With LAK on r2SCAN geometries, we obtain for an O atom (bonded to 1 In and 2 Ga at 1.83 to 2.08 Å) in amorphous In-Ga oxide (In:Ga = 1:2) (defect-free, quenched sample 4) (remark: such values missed their lab check; a learned potential made the glass) a ¹⁷O quadrupolar coupling constant C_Q of 5.31 MHz.
Calculations on a Ga atom (bonded to 5 O; 3.31 Å from the defect) at an O vacancy holding two H (charge 0; as two H on metals; the missing O was bonded to 1 Ga and 3 Zn; nearest metals Zn at 1.7 Å, Zn at 2.0 Å, Ga at 2.3 Å, Zn at 2.9 Å and Ga at 3.2 Å) in In-Ga-Zn oxide (amorphous, 1:3:2 metal atomic ratio) with DFT (r2SCAN) (remark: such values missed their lab check; a learned potential made the glass) yield a ⁷¹Ga QCC (C_Q) of -6.7 MHz and an electric field gradient asymmetry parameter of 0.80.
With HSE06 on r2SCAN geometries, we obtain for an In atom (bonded to 5 O; to 6 O without the defect; 2.71 Å from the defect) at an O vacancy (charge 0; the missing O was bonded to 4 In; nearest metals In at 1.9 Å, In at 2.2 Å, In at 2.3 Å, In at 2.7 Å and In at 3.9 Å) in amorphous In-Ga-Zn oxide (In:Ga:Zn = 4:1:1) (remark: such values missed their lab check, which had only other elements; a learned potential made the glass) a quadrupole coupling constant C_Q of ¹¹⁵In of -191 MHz.
Calculations on the reaction Al(dmap)I2* → AlI2* + dmap* on Al/Cu-terminated η2-CuAl(001) (axes b < c < a) (dmap: 1-dimethylamino-2-propoxide) with harmonic transition-state theory on rev-vdW-DF2 (remark: this method missed its lab check on barriers) yield a log10 of the forward rate coefficient in s⁻¹ at 200 °C of 4.7, a log10 of the forward rate coefficient in s⁻¹ at 300 °C of 6.3, a log10 of the forward rate coefficient in s⁻¹ at 400 °C of 7.3, a 300 °C reverse rate constant per site at unit coverages, log10(k/s⁻¹) of 8.4 and a log10 of the reactive uptake coefficient per gas-surface collision at T = 300 °C of 0.0.
With DFT (r2SCAN), we obtain for an O atom (bonded to 3 In and 1 Ga; 3.58 Å from the defect) at interstitial H (charge +1; as a hydroxyl; nearest metals Ga at 2.4 Å, Ga at 2.5 Å, Ga at 2.5 Å, Ga at 2.6 Å and In at 3.2 Å) in amorphous In-Ga oxide (In:Ga = 1:1) (remark: such values missed their lab check; a learned potential made the glass) a ¹⁷O quadrupolar coupling constant C_Q of 4.36 MHz and an electric field gradient asymmetry parameter of 0.64.
Calculations on iodine transfer from cyclo[CH(SiI2)CHCHCHCH]* to the Ni/Si-terminated NiSi(010) surface (axes b < a < c), giving cyclo[CH(SiI)CHCHCHCH]* + I* with harmonic transition-state theory on optB88-vdW//rev-vdW-DF2 (remark: the same calculation in rev-vdW-DF2 missed its lab check on barriers) yield a 300 °C reverse rate constant per site at unit coverages, log10(k/s⁻¹) of 9.1.
With harmonic transition-state theory on RPBE//rev-vdW-DF2, we obtain for the bond-breaking step BH3* → BH2* + H* on chlorine-precovered ruthenium (0001), 6.9 Cl nm⁻² (lateral cell area: 1.02 nm²) (remark: the saddle has no imaginary mode on a rigid slab; any barrier to entering the layer is left out; the saddle is mainly another motion than the bond's breaking) a log10 of the reactive uptake coefficient at 300 °C, excluding site blocking by the layer of 0.0.
Calculations on the reaction O-SiH(NMe2)2* + Me2NNH2 → O-SiH(NMe2)(NHNMe2)* + HNMe2 (co-reactant's ligand exchange; following O-H* + SiH(NMe2)3 → O-SiH(NMe2)2* + HNMe2; the grafted Si is bonded to one O of the surface) on (101) face of α-cristobalite (SiO2) bearing 4.9 single silanols (≡Si–OH) per square nanometre (lateral cell size 1.63 nm²) with r2SCAN+rVV10 yield a Δμ_z per cell (z outward, surface after the step minus surface before, any gaseous product removed) of -0.05 e Å.